DFT results

At the r2SCAN+rVV10 level, antimony-121 Mössbauer spectra of C₂₁H₃₀AuF₆Sb (R3) shows an isomer shift against InSb (Sb) of 9.93 mm/s, a quadrupole coupling (Sb) of 0.10 mm/s, a field gradient Vzz (Sb) of -0.23 ×10²¹ V/m² and a field gradient's asymmetry (Sb) of 0.00.
According to r2SCAN meta-GGA, Pd5ZnSe (P4/mmm) has an elastic constant (C11) of 207 GPa, an elastic constant (C12) of 122 GPa, an elastic constant (C13) of 130 GPa, an elastic constant (C33) of 189 GPa, an elastic constant (C44) of 64.9 GPa and an elastic constant (C66) of 69.4 GPa.
At the r2SCAN meta-GGA level, Sr₆Au₂O (P2₁/c) shows a states at the Fermi level per eV per atom of its element (Sr 4d) of 0.67, a states at the Fermi level per eV per atom of its element (Au 5d) of 0.039 and a states at the Fermi level per eV per atom of its element (O 2p) of 0.052.
At the r2SCAN+rVV10 level, CdGa₂I₂Br₂ (C2/m) shows a volume of 32.4 Å³ per atom.